Calculated properties

A Ga atom (bonded to 4 O at 1.80 to 1.89 Å) (the lower in coupling of 2 such) in non-crystalline InGaZnO₄ formed by cooling at 270 kelvin per picosecond (undefected host, quenched structure no. 5) was studied in r2SCAN (remark: such values missed their lab check; a learned potential made the glass), where its quadrupole coupling C_Q of ⁷¹Ga equals 15.9 MHz and its field-gradient asymmetry η equals 0.35.